Calculated properties

[r²SCAN] CuFeKAs2 (I-4m2): K0 = 35 GPa
[r²SCAN] V4SiB4 (Immm): K0 = 261 GPa
[r²SCAN] AlCuTi (Cmcm), non-spin-polarized: K0 = 139 GPa
[r²SCAN+rVV10] In3Rb2 (I4/mmm): K0 = 21 GPa